First-principles data

α-cristobalite SiO$_{2}$(101) with 4.9 single Si-OH groups per nm², etch step (*O)3Si(OH) + HI(g) → (*O)3SiI + H2O(g) (HI replacing OH), 1.63 nm² cell
functional: transition-state theory on r2SCAN+rVV10
remark: this method missed its lab check on barriers
log10 of the rate per empty site in s⁻¹ for gas-phase reactant at 1 Torr crossing the barrier at 25 °C: -11.4
log10 of the rate per empty site in s⁻¹ for gas-phase reactant at 1 Torr crossing the barrier at 250 °C: -5.7
log10 of the rate per empty site in s⁻¹ for gas-phase reactant at 1 Torr crossing the barrier at 600 °C: -2.6
log10 of the surface reaction rate constant in s⁻¹ at 25 °C, from the adsorbed state: -5.5
log10 of the surface reaction rate constant in s⁻¹ at 250 °C, from the adsorbed state: 2.1
log10 of the surface reaction rate constant in s⁻¹ at 600 °C, from the adsorbed state: 6.1

clean Si(001)-2×1, strained by −1.5% in its plane, reaction PH3(g) → PH2* + H* (dissociative adsorption) at the two atoms of one dimer (bare Si and bare Si), 2.29 nm² cell
functional: transition-state theory on rev-vdW-DF2//r2SCAN+rVV10
remark: r2SCAN+rVV10 missed its lab check on barriers
base-10 logarithm of the per-site rate (s⁻¹, per free site) of barrier crossing from the gas at 1 Torr and 600 °C: 4.5
base-10 logarithm of the per-site rate (s⁻¹, per free site) of barrier crossing from the gas at 1 Torr and 800 °C: 4.1
base-10 logarithm of the per-site rate (s⁻¹, per free site) of barrier crossing from the gas at 1 Torr and 1000 °C: 3.9
log10 of the surface reaction rate constant in s⁻¹, starting from the adsorbed state, at 400 °C: 7.8
log10 of the surface reaction rate constant in s⁻¹, starting from the adsorbed state, at 600 °C: 8.9
log10 of the surface reaction rate constant in s⁻¹, starting from the adsorbed state, at 800 °C: 9.6

otherwise H-covered Si(001)-2×1, reaction SiCl4(g) → SiCl3* + Cl* (dissociative adsorption) at the two atoms of one dimer (bare Ge and bare Ge), 2.36 nm² cell
functional: transition-state theory on RPBE//r2SCAN+rVV10
remark: r2SCAN+rVV10 missed its lab check on barriers
base-10 logarithm of the per-site rate (s⁻¹, per free site) of barrier crossing from the gas at 1 Torr and 400 °C: -6.0
base-10 logarithm of the per-site rate (s⁻¹, per free site) of barrier crossing from the gas at 1 Torr and 600 °C: -4.2
base-10 logarithm of the per-site rate (s⁻¹, per free site) of barrier crossing from the gas at 1 Torr and 800 °C: -3.1
base-10 logarithm of the per-site rate (s⁻¹, per free site) of barrier crossing from the gas at 1 Torr and 1000 °C: -2.2

β-Si3N4(0001) with 6.0 NH2 and 6.0 NH per nm², etch step (*N)HfF3 + H2O(g) → *NH + HfF3(OH)(g) (H2O breaking the last Hf-N back bond; once the site has reacted with 2 HF; Hf in place of the reacting Si atom; the site also has a dative bond to *NH2), 1.50 nm² cell
functional: transition-state theory on HSE06-D3(BJ)//r2SCAN+rVV10 with a ωB97M-V cluster correction
remark: r2SCAN+rVV10 missed its lab check on barriers; the products lie above the transition state
log10 reaction rate (s⁻¹ per free site, from gas, 1 Torr, 25 °C): -3.0
log10 reaction rate (s⁻¹ per free site, from gas, 1 Torr, 250 °C): -1.3
log10 reaction rate (s⁻¹ per free site, from gas, 1 Torr, 600 °C): -0.2
log10 k (k in s⁻¹, reaction from the adsorbed state, 25 °C): 1.2
log10 k (k in s⁻¹, reaction from the adsorbed state, 250 °C): 5.9
log10 k (k in s⁻¹, reaction from the adsorbed state, 600 °C): 8.4